Computed values

PdAg (space group P-6m2), (11-20) slab, 5.6 Å thick film / r²SCAN-L / WF: 4.6 eV
Ni5O8 (space group C2/m) / PBEsol+DMFT (remark: not the ground state) / computed bandgap energy: 1.1 eV
SrTcO3 (space group Imma), neutral O vacancy (6-fold site), 30-atom supercell, elemental reference states / HSE06 (remark: doubtful: it includes the strain energy of another functional's geometry) / E_f: 4.0 eV
Ta4Al5 (space group I4/mmm), (100) slab, 8.8 Å thick film / PBEsol / N(E) within ~0.2 eV of E_F: 0.627 states/eV per atom
Nb2CuSi2 (space group Immm), (100) slab, 3.7 Å thick film / PBEsol / WF: 4.2 eV
CoPt3Ni2 (space group C2/m), (100) surface, 19.4 Å film / r²SCAN+rVV10 / WF: 5.1 eV
ScHf2Rh4Zn (space group R-3m) / r²SCAN / N(E) within ~0.4 eV of E_F: 0.520 states/eV per atom
BaAgSn (space group P4/nmm), (100) slab, 4.9 Å thick film / PBEsol+SOC / surface formation energy: 0.6 J/m^2
TbNi2P2 (space group I4/mmm) / PBEsol+DMFT / max. long-lived d moment (PM state): 0.027 Bohr magnetons / maximum instantaneous local moment of a d shell: 0.965 Bohr magnetons / quasiparticle mass renormalisation: 1.142
TaMnPt2 (space group I4/mmm), Nb substituting for Ta, 1 in 9 / PBEsol / lattice constant a: 3.860 Å / lattice parameter c: 7.899 Å / average of the 12 shortest interatomic distances from the doping site: 2.750 Å / ΔV/V (per-atom volumes): 0.046 %
AuCu2Zn (space group Pmm2), In atom occupying a Zn lattice site, 1 in every 8 substituted / r²SCAN / lattice constant a: 2.807 Å / b-axis lattice constant: 3.526 Å / lattice parameter c: 5.582 Å / average of the 12 shortest interatomic distances from the doping site: 2.775 Å / ΔV/V (per-atom volumes): 1.822 %
Ti3TaMn2 (space group P4/mmm) / PBEsol / C33: 245.4 GPa / C44: 28.83 GPa / Poisson's ratio from the Hill-averaged bulk and shear moduli: 0.387 / aggregate compressional wave velocity V_P: 5.292 km s⁻¹ / isotropic aggregate V_S: 2.273 km s⁻¹ / Debye temperature from elastic constants: 316.1 K